Simulation summary

tetragonal BaLaMn2O5 (P4/mmm) was studied in r²SCAN+U, where its average Bader volume per Ba atom equals 22.5 Å^3, its average Bader volume per La atom equals 17.3 Å^3, its average Bader volume per Mn atom equals 9.8 Å^3 and its average Bader volume per O atom equals 13.0 Å^3.